Calculated properties

1. H-terminated Ge(110) except at the reaction site, reaction GeH3CH3(g) → GeH2CH3* + H* (dissociative adsorption) at two bonded surface atoms (bare Ge and bare Ge), 1.36 nm² cell: rev-vdW-DF2//r2SCAN+rVV10 (remark: r2SCAN+rVV10 missed its lab check on barriers) activation barrier relative to the adsorbed state 0.84 eV, E_TS − E(separated reactants) 0.46 eV, reverse reaction barrier 1.78 eV, overall energy barrier (largest rise from any state to a later one) 0.84 eV
2. hydroxylated α-Al2O3(0001) with 15.3 bridging OH/nm², reaction O-H* + SiH4 → O-SiH3* + H2 (first ligand exchange), 1.37 nm² cell: r2SCAN+rVV10 (remark: this method missed its lab check on barriers) activation barrier relative to the adsorbed state 1.55 eV, E_TS − E(separated reactants) 1.25 eV, reverse activation energy from the adsorbed products 0.62 eV, maximum uphill energy along the full pathway through desorption, from any state to any later one 1.55 eV
3. otherwise hydrogen-covered (000-1) face of 4H-SiC with bilayer steps, reaction CH3* + H* → CH4(g) (recombinative desorption) at two neighbouring atoms of a step's edge (Si-CH3 and Si-H), 2.62 nm² cell: HSE06-D3(BJ)//r2SCAN+rVV10 (remark: r2SCAN+rVV10 missed its lab check on barriers; a spin crossing wasn't calculated; a state with two lone dangling bonds may have a lower, spin-polarized form) energy barrier 3.59 eV
4. AlN(0001) slab in which three of every four top aluminum atoms carry NH2 and the fourth carries NH3, reaction N-H* + MoOCl4 → N-MoOCl3* + HCl, 1.00 nm² cell: HSE06-D3(BJ)//r2SCAN+rVV10 (remark: r2SCAN+rVV10 missed its lab check on barriers; an electron probably moves on adsorption; its electronic state is in doubt; other bonds change too; the adsorbed molecule is an ion; the polar slab has an unscreened field) activation energy from the adsorbed state 0.69 eV
5. amorphous MoO3 with 4.1 OH per nm² (a model of molybdenum's native oxide), reaction Si(nPr)(OMe)3 → Si(nPr)(OMe)2* + OMe* (Si(nPr)(OMe)3 = trimethoxy(propyl)silane), 1.46 nm² cell: ωB97M-V//r2SCAN+rVV10 (remark: r2SCAN+rVV10 missed its lab check on barriers; from a constrained structure, not a true saddle; one patch of a glass that a learned potential made) activation energy from the adsorbed state 0.77 eV, energy of the transition state with respect to the separated reactants -0.27 eV
6. chlorine-passivated Si(100)-2×1 surface with one chlorine atom on each dimer atom, etch step (*Si)2(*SiCl)Si• + CHF3(g) → (*Si)2(*SiCl)SiF + CHF2(g) (the dangling bond taking F from CHF3), 1.18 nm² cell: HSE06-D3(BJ)//r2SCAN+rVV10 (remark: this method missed its lab check on barriers; its electronic state is in doubt; semilocal DFT tends to lower or remove radicals' barriers) activation barrier relative to the adsorbed reactants 1.18 eV, energy of the transition state with respect to the infinitely separated reactants 1.01 eV, reverse activation energy relative to the adsorbed products 1.28 eV, largest forward energy span between any two states of the reaction profile, including desorption 1.18 eV
7. clean Co(0001), reaction Mo(NMe2)4 → C8H23MoN4* + H* (by C-H scission; Mo(NMe2)4 = tetrakis(dimethylamido)molybdenum), 0.84 nm² cell: rev-vdW-DF2//r2SCAN+rVV10 (remark: r2SCAN+rVV10 missed its lab check on barriers; crowded by its periodic images) activation energy from the adsorbed state 0.63 eV, energy of the transition state with respect to the separated reactants -1.89 eV
8. clean CoO(100), ligand transfer O* + SF4 → O-SF3* + F*, which hands F to a top Co atom (originally bonded to 5 O), 1.42 nm² cell: rev-vdW-DF2//r2SCAN+rVV10 (remark: not checked against measurements; a higher saddle may lie on the way; a surface atom is also pulled from its site) activation barrier relative to the adsorbed state 1.15 eV